Simulation summary

## alpha-Al2O3, hydrogen-carbon pair (H_i–C_Al), ground-state structure at each charge state q
DD-r2SCAN results
remark: not checked against measurements
relaxation volume (charge 0): 1.7 Å³
slope of the formation energy with tensile biaxial strain in the (001) plane (charge 0): 156 meV/%
slope of the formation energy with tensile strain under uniaxial stress along [100] (charge 0): 55 meV/%

## 4H-SiC, sulfur-beryllium pair (S_C–Be_Si), ground-state structure at each charge state q
HSEsol results
remark: not checked against measurements
relaxation volume (charge 0): 6.4 Å³
slope of the formation energy with tensile biaxial strain in the (001) plane (charge 0): -170 meV/%
slope of the formation energy with tensile strain under uniaxial stress along [100] (charge 0, minimum over orientations): -71 meV/%
slope of the formation energy with tensile strain under uniaxial stress along [100] (charge 0, maximum over orientations): -64 meV/%

## β-Ga2O3, iron-calcium pair (Fe_Ga–Ca_Ga), ground-state structure at each charge state q
r2SCAN meta-GGA results
remark: not checked against measurements
relaxation volume (charge 0): 11.2 Å³

## quartz-type GeO2, nitrogen-hafnium pair (N_O–Hf_Ge), ground-state structure at each charge state q
r2SCAN meta-GGA results
remark: the pair may not be bound; not checked against measurements
relaxation volume (charge 0): 17.3 Å³

## HfO2 (space group Pca21), Y on Hf's site next to a vacancy of O, in its lowest form at each charge
r2SCAN meta-GGA results
remark: not checked against measurements
relaxation volume (charge +1, Fermi level at the valence band top): 5.3 Å³
relaxation volume (charge +1, Fermi level at the conduction band bottom): 7.1 Å³
slope of the formation energy with tensile biaxial strain in the (001) plane (charge +1, Fermi level at the valence band top): -57 meV/%
slope of the formation energy with tensile strain under uniaxial stress along [100] (charge +1, Fermi level at the valence band top): -37 meV/%

## alpha-quartz SiO2 (space group P3221), tin-arsenic pair (Sn_Si–As_Si), ground-state structure at each charge state q
HSE06 hybrid DFT results
remark: not checked against measurements
relaxation volume (charge +1, Fermi level at the valence band top): 3.9 Å³
relaxation volume (charge +1, Fermi level at the conduction band bottom): 20.7 Å³
slope of the formation energy with tensile biaxial strain in the (001) plane (charge +1, Fermi level at the valence band top): -10 meV/%
slope of the formation energy with tensile strain under uniaxial stress along [100] (charge +1, Fermi level at the valence band top, minimum over orientations): -31 meV/%
slope of the formation energy with tensile strain under uniaxial stress along [100] (charge +1, Fermi level at the valence band top, maximum over orientations): 36 meV/%

## wurtzite AlN (space group P63mc), yttrium-magnesium pair (Y_Al–Mg_Al), ground-state structure at each charge state q
HSEsol results
remark: not checked against measurements
relaxation volume (charge -1, Fermi level at the valence band top): 16.7 Å³
relaxation volume (charge -1, Fermi level at the conduction band bottom): 9.9 Å³
slope of the formation energy with tensile biaxial strain in the (001) plane (charge -1, Fermi level at the valence band top): -544 meV/%
slope of the formation energy with tensile strain under uniaxial stress along [100] (charge -1, Fermi level at the valence band top, minimum over orientations): -200 meV/%
slope of the formation energy with tensile strain under uniaxial stress along [100] (charge -1, Fermi level at the valence band top, maximum over orientations): -187 meV/%

## zinc-blende GaAs (space group F-43m), iridium interstitial (Ir_i), ground-state structure at each charge state q
r2SCAN meta-GGA results
relaxation volume (charge 0): 18.6 Å³
slope of the formation energy with tensile biaxial strain in the (001) plane (charge 0, minimum over orientations): -118 meV/%
slope of the formation energy with tensile biaxial strain in the (001) plane (charge 0, maximum over orientations): -53 meV/%
slope of the formation energy with tensile strain under uniaxial stress along [110] (charge 0, minimum over orientations): -75 meV/%
slope of the formation energy with tensile strain under uniaxial stress along [110] (charge 0, maximum over orientations): -8 meV/%